{"formula": "barium bismuth niobium oxide (Ba2BiNbO6)", "sg": "C2/m", "case": "(010) surface, 6.0 Å thick film", "xc": "r2SCAN+rVV10", "ionisation energy [eV]": 5.61}
{"formula": "indium manganese iodide (InMnI3)", "case": "(110) film, with a thickness of about 8 Å, orientation given in the ordered crystal's own axes", "xc": "HSE12", "remark": "not the ground state", "ionisation energy [eV]": 6.51}